First-principles data

1. amorphous Si30Ge29Se22S19: r²SCAN+rVV10 (remark: a learned potential made the glass; this method failed its lab check; its conductivities tend to be low) Allen–Feldman κ at 100 K 0.197 W/m·K, Allen–Feldman κ at 150 K 0.220 W/m·K, Allen–Feldman κ at 200 K 0.231 W/m·K, Allen–Feldman κ at 250 K 0.237 W/m·K, Allen–Feldman κ at 400 K 0.244 W/m·K, Allen–Feldman κ at 500 K 0.246 W/m·K
2. Sb0.45S0.36Ge0.19 glass: r²SCAN+rVV10 (remark: a learned potential made the glass; this method failed its lab check; its conductivities tend to be low) Allen–Feldman κ at 600 K 0.160 W/m·K
3. silicon oxynitride glass (SiO1.479N0.347): r²SCAN+rVV10 (remark: a learned potential made the glass; this method failed its lab check; its conductivities tend to be low) Allen–Feldman κ at 100 K 0.447 W/m·K, Allen–Feldman κ at 150 K 0.657 W/m·K, Allen–Feldman κ at 200 K 0.808 W/m·K, Allen–Feldman κ at 250 K 0.919 W/m·K, Allen–Feldman κ at 400 K 1.12 W/m·K, Allen–Feldman κ at 500 K 1.19 W/m·K
4. Ti0.85Bi0.15O1.93 glass: r²SCAN+rVV10 (remark: a learned potential made the glass; this method failed its lab check; its conductivities tend to be low) Allen–Feldman κ at 100 K 0.465 W/m·K, Allen–Feldman κ at 150 K 0.694 W/m·K, Allen–Feldman κ at 200 K 0.862 W/m·K, Allen–Feldman κ at 250 K 0.982 W/m·K, Allen–Feldman κ at 400 K 1.18 W/m·K, Allen–Feldman κ at 500 K 1.24 W/m·K
5. Se0.6Ge0.23Ga0.17 glass: r²SCAN+rVV10 (remark: a learned potential made the glass; this method failed its lab check; its conductivities tend to be low) Allen–Feldman κ at 100 K 0.172 W/m·K, Allen–Feldman κ at 150 K 0.187 W/m·K, Allen–Feldman κ at 200 K 0.194 W/m·K, Allen–Feldman κ at 250 K 0.197 W/m·K, Allen–Feldman κ at 400 K 0.201 W/m·K, Allen–Feldman κ at 500 K 0.202 W/m·K
6. amorphous Zn41Ga32In27 oxide: r²SCAN+rVV10 (remark: a learned potential made the glass; this method failed its lab check; its conductivities tend to be low) Allen–Feldman κ at 600 K 0.860 W/m·K
7. Bi0.55Te0.45O1.72 glass: r²SCAN+rVV10 (remark: a learned potential made the glass; this method failed its lab check; its conductivities tend to be low) Allen–Feldman κ at 600 K 0.540 W/m·K
8. amorphous Ge50Pb50 oxide: r²SCAN+rVV10 (remark: a learned potential made the glass; this method failed its lab check; its conductivities tend to be low) Allen–Feldman κ at 600 K 0.444 W/m·K
9. S0.5Te0.34Ge0.16 glass: r²SCAN+rVV10 (remark: a learned potential made the glass; this method failed its lab check; its conductivities tend to be low) Allen–Feldman κ at 600 K 0.155 W/m·K
10. amorphous Ga68In25Zn7 oxide: r²SCAN+rVV10 (remark: a learned potential made the glass; this method failed its lab check; its conductivities tend to be low) Allen–Feldman κ at 100 K 0.455 W/m·K, Allen–Feldman κ at 150 K 0.596 W/m·K, Allen–Feldman κ at 200 K 0.689 W/m·K, Allen–Feldman κ at 250 K 0.754 W/m·K, Allen–Feldman κ at 400 K 0.855 W/m·K, Allen–Feldman κ at 500 K 0.886 W/m·K
11. Sn0.57Zn0.2Ga0.14Al0.09O1.69 glass: r²SCAN+rVV10 (remark: a learned potential made the glass; this method failed its lab check; its conductivities tend to be low) Allen–Feldman κ at 100 K 0.428 W/m·K, Allen–Feldman κ at 150 K 0.572 W/m·K, Allen–Feldman κ at 200 K 0.671 W/m·K, Allen–Feldman κ at 250 K 0.742 W/m·K, Allen–Feldman κ at 400 K 0.853 W/m·K, Allen–Feldman κ at 500 K 0.887 W/m·K
12. amorphous (Ta2O5)0.508(ZrO2)0.413(Al2O3)0.079: r²SCAN+rVV10 (remark: a learned potential made the glass; this method failed its lab check; its conductivities tend to be low) Allen–Feldman κ at 600 K 0.899 W/m·K
13. ZnInOx glass (Zn:In = 58:42): r²SCAN+rVV10 (remark: a learned potential made the glass; this method failed its lab check; its conductivities tend to be low) Allen–Feldman κ at 600 K 0.895 W/m·K
14. amorphous Sb12Te88: r²SCAN+rVV10 (remark: a learned potential made the glass; this method failed its lab check; its conductivities tend to be low) Allen–Feldman κ at 600 K 0.158 W/m·K
15. Ge0.49Te0.29Se0.14Si0.08 glass: r²SCAN+rVV10 (remark: a learned potential made the glass; this method failed its lab check; its conductivities tend to be low) Allen–Feldman κ at 600 K 0.185 W/m·K
16. Ge0.39Ba0.37Si0.24O1.63 glass: r²SCAN+rVV10 (remark: a learned potential made the glass; this method failed its lab check; its conductivities tend to be low) Allen–Feldman κ at 100 K 0.306 W/m·K, Allen–Feldman κ at 150 K 0.372 W/m·K, Allen–Feldman κ at 200 K 0.411 W/m·K, Allen–Feldman κ at 250 K 0.437 W/m·K, Allen–Feldman κ at 400 K 0.480 W/m·K, Allen–Feldman κ at 500 K 0.495 W/m·K